{"compound": "FeGa3", "space_group": "P42/mnm", "system": "substitutional gold on the gallium site (Au_Ga) (2-fold site), dopant: Au, 8.33%", "method": "PBEsol+DMFT", "max. long-lived d moment (PM state) [μ_B]": 0.626, "maximum instantaneous local moment of a d shell [μ_B]": 1.774}
{"compound": "FeAlF6", "space_group": "P-31c", "system": "neutral aluminum antisite on the iron site (Al_Fe), 48 atoms per supercell", "method": "DD-PBE0", "calculated widest DOS gap near the Fermi level E_F [eV]": 8.389, "calculated HOMO-LUMO gap [eV]": 8.389, "net spin magnetic moment per cell [μ_B]": 25, "max. atomic spin moment m_s [μ_B]": 4.379}
{"compound": "La2Pd6Al", "space_group": "P-3m1", "system": "(10-10) face, 19.8 Å slab", "method": "GGA-PBEsol", "surface energy σ [J/m²]": 1.43}
{"compound": "Nb5TiC6", "space_group": "C2/m", "system": "(010) face, 9.4 Å slab", "method": "GGA-PBEsol", "DOS near E_F (about ±0.2 eV) [states/eV per atom]": 0.417}
{"compound": "ZrRuP", "space_group": "P31m", "system": "As substituting for P (next to 3 Ru and 6 Zr), 1 in 9", "method": "LAK", "remark": "doubtful: the average over energy may be far from the value at the Fermi level itself, and can even change the other way", "DOS near E_F (about ±0.4 eV) [states/eV per atom]": 0.467}
{"compound": "V5MnRu4", "space_group": "P4/mmm", "system": "(110) face, 8.3 Å slab", "method": "HSE12s", "DOS near E_F (about ±0.2 eV) [states/eV per atom]": 0.617}
{"compound": "La3Y2ScTe6", "space_group": "C2/m", "system": "neutral Te-on-Y antisite, 36-atom cell, from the pure elements", "method": "r²SCAN", "ΔE_f [eV]": 1.71}
{"compound": "MnAlB", "space_group": "C2/m", "system": "(010) face, 7.3 Å slab", "method": "PET-OMat-S (machine-learned potential)", "surface energy σ [J/m²]": 2.11}
{"compound": "NbNi2Al5", "space_group": "I4/mmm", "system": "(100) surface, 9.8 Å film", "method": "EV93", "work function φ [eV]": 4.10}
{"compound": "Mg2Zn4SeTe5", "space_group": "P3m1", "system": "neutral zinc antisite on the tellurium site (Zn_Te) (site 5 of 5), 36 atoms per supercell", "method": "r²SCAN", "max. atomic spin moment m_s [μ_B]": 0.215}
{"compound": "Ca4IrO6", "space_group": "R-3c", "system": "substitutional sulfur on the oxygen site (S_O), sublattice concentration 1/24", "method": "LDA", "net spin magnetic moment per cell [μ_B]": 3.945, "max. atomic spin moment m_s [μ_B]": 0.566}
{"compound": "Sc3IrO6", "space_group": "R-3", "system": "neutral vacancy on the scandium sublattice (V_Sc), 40 atoms per supercell", "method": "r²SCAN", "mean outward displacement of first-shell atoms from the defect site [Å]": 0.217, "largest displacement magnitude among host-lattice atoms [Å]": 0.377}